Simulation summary

1. Sc3Zn4Si2 (P31m), Ge atom occupying a Si lattice site (Ge_Si), substitution level 1/6: GGA-PBEsol density of states within about 0.4 eV of the Fermi level 0.369 states/eV per atom
2. Mg4In3 (P63/m), (0001) surface, 7.9 Å film: HSE (remark: doubtful) density of states within about 0.2 eV of the Fermi level 0.334 states/eV per atom
3. ordered In0.6Al0.4P(010) slab (Cm), 4.0-Å-thick slab: r²SCAN electron affinity 3.6 eV
4. half-Heusler TiRhSb (F-43m), (110) surface, 6.4 Å film: r2SCAN+D3(BJ)-ATM work function 4.2 eV